First-principles data

Within r²SCAN-D4//ωB97X-D3(BJ), the gas-phase dissociative electron attachment e⁻ + Me2CO → CH3CO⁻ + CH3 (parent molecule: acetone) (remark: not checked against measurements) is found to have a 0 K thermochemical limit for the reaction of 3.03 eV.